hcp Ru [P63/mmc], +3.38% shear strain between [0001] and [1-100] by DFT-PBE => density of states within about 0.2 eV of the Fermi level 0.831 states/eV per atom, mean Fermi velocity 6.687 10⁵ m/s, energy relative to the unstrained cell 9.062 meV/atom, shear stress 6.209 GPa
ZnS3 [Pmm2], on the lattice of MgS3 by DFT-r2SCAN (remark: doubtful) => density of states within about 0.2 eV of the Fermi level 0.165 states/eV per atom, mean Fermi velocity 12.89 10⁵ m/s
MoVN2 [R-3m] by DFT-PBE (remark: doubtful) => density of states within about 0.2 eV of the Fermi level 0.848 states/eV per atom, mean Fermi velocity 3.932 10⁵ m/s
InC [P63mc], on the lattice of InN by DFT (LDA) => density of states within about 0.2 eV of the Fermi level 0.777 states/eV per atom, mean Fermi velocity 4.389 10⁵ m/s
GeInSbSe4 [R3m] by LDA (VWN) => density of states within about 0.2 eV of the Fermi level 0.372 states/eV per atom
Nb [Im-3m] by WC => density of states within about 0.2 eV of the Fermi level 1.482 states/eV per atom, mean Fermi velocity 5.716 10⁵ m/s
CoPdOS [R3m] by LAK (remark: doubtful) => density of states within about 0.2 eV of the Fermi level 0.174 states/eV per atom
rock-salt GeC [Fm-3m] by r²SCAN+rVV10 => density of states within about 0.2 eV of the Fermi level 0.383 states/eV per atom, mean Fermi velocity 7.117 10⁵ m/s, energy relative to the P63/mmc structure 394.8 meV/atom